Simulation summary

1. tetragonal LaRhPdGa2(1 0 0) surface in P4/nmm, no. 129, 4.3 Å thick film: PBEsol surface energy 1.21 J/m2
2. tetragonal Ti3GaC(1 0 0) surface in P4/mbm, no. 127, 5.8 Å thick film: HISS work function 2.58 eV
3. monoclinic AgNCO in P2_1/m, no. 11, Sn_N, 1 out of 8: r2SCAN net spin moment of the cell 1 μB, largest spin moment on one atom 0.101 μB
4. trigonal Y2RhGa6 in P-3, no. 147, neutral N_i, 27-atom cell, chemical potentials of the pure elements: r2SCAN+rVV10 (remark: doubtful: it includes the strain energy of another functional's geometry) formation energy -0.20 eV
5. monoclinic Pb2Cd2S3Te(0 1 0) surface in Cm, no. 8, 8.2 Å thick film: HSEsol+SOC (remark: doubtful: the cells may differ in a second way, such as a distortion that only some of them made, so their differences needn't come from the stated change) calculated smallest direct gap 1.961 eV
6. Na in Im-3m, Zr substituting for Na, 1 in 32: r2SCAN (remark: doubtful: the k-mesh, or the interpolation on it, may be too coarse) density of states within about 0.4 eV of the Fermi level 0.643 states/eV per atom
7. tetragonal V2Ni10AsP in I4/mmm, no. 139: HSE06 density of states within about 0.4 eV of the Fermi level 0.279 states/eV per atom, spin polarisation near the Fermi level 42.13 %, largest spin moment on one atom 1.623 μB
8. tetragonal Cs3RbPd2H8 in P-4, no. 81: PBEsol bulk modulus 13 GPa